DFT results

Task: estimate the HSE06-D3(BJ)//r2SCAN+rVV10 with a CCSD(T) cluster correction result for the reaction SiH2Cl* + H* → SiH2* + HCl(g) (elimination from an adsorbed fragment; the group's Cl leaves with the other site's H) at two neighbouring atoms of a step's edge (Si-SiH2Cl and Si-H) on stepped silicon (001)-(2×1) surface, nonrebonded SB edge structure, all other surface sites capped by H (4.73 nm² simulation cell) (remark: not checked against measurements; the path's product lies well above the lowest).
Answer: reaction energy with products still adsorbed 3.28 eV

Task: estimate the ωB97M-V//ωB97X-D3(BJ) result for the MoO₂(NH₂) + Cl⁺ + 2e⁻ channel in the electron ionization of gas-phase MoO₂Cl(NH₂) (remark: not checked against measurements).
Answer: thermochemical reaction threshold ΔE(0 K) 17.18 eV

Q: What does rev-vdW-DF2 give for the band of the rock of SiH2 bonded to I and O (mixed with the twist of SiH2 bonded to I and O; skeletal bend at SiH2 bonded to I and O; one mode per cell) at the reacting site after the step O-H* + SiH2I2 → O-SiH2I* + HI on α-cristobalite SiO₂(101) surface with 4.9 single silanol groups per nm² (slab model with a cell area of 1.6 nm²) (remark: not checked against measurements; the product may have lower forms)?
A: The infrared band strength per cell for out-of-plane polarisation is 2.5 km/mol.

Task: estimate the DFT-r2SCAN result for a Zn atom (neighbours O at 1.97, 1.97 and 2.02 Å; H at 1.64 Å; nearest metal Zn at 3.10 Å; 1.64 Å from the defect) at interstitial H (charge -1; as H on metal; nearest metals Zn at 1.6 Å, In at 2.0 Å, Ga at 2.9 Å, Ga at 3.1 Å and In at 3.3 Å) in low-density amorphous InGaZnO₄ (5.24 g/cm³) (remark: such values missed their lab check; a learned potential made the glass; usually not the lowest form at this charge).
Answer: nuclear quadrupole coupling constant C_Q of ⁶⁷Zn 9.7 MHz and quadrupolar asymmetry parameter η_Q 0.20

Q: What does r2SCAN+rVV10 give for a freestanding (112̄0)-oriented film of wurtzite AlN (P63mc, 10 cation layers thick) (surface loading of 3 HF for every 27 Å² of each face) (remark: not checked against measurements; sensitive to the arrangement of H; the k-mesh can miss a band edge)?
A: The E_vac − E_CBM(bulk) averaged over both faces is 2.21 eV.

Task: estimate the RPBE ΔSCF on r2SCAN+rVV10 geometries result for a surface Ru atom (bonded to 9 Ru, and to 2 C of the adsorbate; 1.1 Å below the adsorbate-free surface's top heavy atom) beside intact adsorbed C2H4 on Ru(0001), with a quarter layer of O in hcp hollows (2×2) (coverage 0.99 per nm²).
Answer: Fermi-referenced Ru 3d5/2 XPS binding energy calibrated to a single measured peak 279.65 eV and Ru 3d5/2 binding energy shift relative to the substrate peak -0.34 eV

Task: estimate the r2SCAN-D4//PBE0-D3(BJ) result for the gas-phase reaction Mg(acac)2(PH3) → Mg(acac)2 + PH3 (acac: acetylacetonato) (remark: not checked against measurements; a ligand is only loosely held).
Answer: BDE at 298 K 10.0 kJ/mol

Q: What does rev-vdW-DF2 give for the surface step Rh(C₂H₅)(PF₃)₂* + H* → Rh(PF₃)₂* + C₂H₆* on the (111) face of rhodium (remark: this method puts whole depositions too far uphill)?
A: The reaction energy at infinite separation of the adsorbed species is 0.07 eV.

Task: estimate the DFT-r2SCAN result for a Zn atom (bonded to 4 O at 1.87 to 2.11 Å) in non-crystalline Ga-Zn oxide of metal composition Ga:Zn = 1:5 (quenched sample no. 2, free of defects) (remark: such values missed their lab check; a learned potential made the glass; the sign means little, as η is near 1).
Answer: nuclear quadrupole coupling constant C_Q of ⁶⁷Zn 22.6 MHz and quadrupolar asymmetry parameter η_Q 0.93

Q: What does B2GP-PLYP-D3(BJ)//ωB97X-D3(BJ) give for the gas-phase dissociative ionization e⁻ + SbH2(OiPr) → SbH2⁺ + OiPr + 2 e⁻ (remark: not checked against measurements)?
A: The thermochemical reaction threshold ΔE(0 K) is 11.43 eV.

Task: estimate the DFT-HSE06 result for V_O in a-In-Ga-Zn-O (In:Ga:Zn = 2:1:2) (161-atom supercell, sample 7, E_F at the CBM, referenced to ½O₂) (remark: a learned potential made the glass; not checked against measurements; corrected for the glass's own relaxation).
Answer: minimum formation energy among the sites for charge +2 1.95 eV

Q: What does LAK on r2SCAN geometries give for an O atom (bonded to 1 In, 2 Ga and 1 Zn; 2.85 Å from the defect) at an O vacancy holding one H (charge -1; as H on metal; the missing O was bonded to 2 In and 1 Zn; nearest metals Zn at 1.8 Å, In at 2.1 Å, In at 2.3 Å, In at 3.3 Å and In at 3.4 Å) in a-InGaZnO (In:Ga:Zn = 2:1:3) (remark: such values missed their lab check; a learned potential made the glass; metals trap two of the electrons, and in HSE06 such forms are almost never as stable as charge +1; includes a lasting rearrangement of the glass)?
A: The ¹⁷O QCC (C_Q) is 3.80 MHz.